According to r2SCAN, rhombohedral Mg2Zn3STe4 (R3m, no. 160) (+1.5% (11-20) biaxial strain, out-of-plane dimension fixed) has an energy relative to the unstrained structure of 4.378 meV per atom and a mean in-plane stress σ_∥ (positive = tensile) of 1.599 GPa. According to PET-OMat-S+D3(BJ) (machine-learned potential), Al3PAs2 (I-4m2) (+1.6% biaxial strain in the (110) plane) has an energy relative to the unstrained structure of 3.773 meV per atom and a mean in-plane stress σ_∥ (positive = tensile) of 1.722 GPa.